{"compound": "tetragonal Co1 Fe6 Pt1", "space_group": "P4/mmm", "system": "+1.6% biaxial strain in the (100) plane", "method": "GGA-PBEsol", "DOS within ~0.2 eV of EF [states/eV per atom]": 0.643, "spin polarization around the Fermi energy [%]": -41.87, "highest spin magnetic moment among all atomic sites [Bohr magnetons]": 2.720, "E_strain [meV per atom]": 6.812, "direction-averaged in-plane stress σip (positive for tension) [GPa]": 5.739}
{"compound": "AuO2", "space_group": "Cmcm", "system": "-1.5% biaxial strain in the (001) plane", "method": "rev-vdW-DF2", "DOS within ~0.2 eV of EF [states/eV per atom]": 0.797}
{"compound": "rhombohedral ordered NiGe₀.₂₅Si₀.₇₅", "space_group": "R3", "method": "PW91", "DOS within ~0.2 eV of EF [states/eV per atom]": 0.336}
{"compound": "tetragonal Bi4 Ca1 Mn2 Sr1", "space_group": "P4mm", "method": "rSCAN", "remark": "not the ground state; doubtful", "DOS within ~0.2 eV of EF [states/eV per atom]": 0.531}
{"compound": "tetragonal Ge1 Mo1 Si1", "space_group": "I4mm", "system": "-1.2% biaxial strain in the (110) plane", "method": "r2SCAN+rVV10", "remark": "doubtful", "DOS within ~0.2 eV of EF [states/eV per atom]": 0.078}
{"compound": "Ru3Nb2N5", "space_group": "R-3m", "method": "r²SCAN", "DOS within ~0.2 eV of EF [states/eV per atom]": 0.621}
{"compound": "hexagonal Cu2 H2 Th1", "space_group": "P6/mmm", "method": "r²SCAN", "DOS within ~0.2 eV of EF [states/eV per atom]": 0.464}
{"compound": "tetragonal Ca1 Fe2 P2", "space_group": "I4/mmm", "method": "PBE+D2", "DOS within ~0.2 eV of EF [states/eV per atom]": 0.407}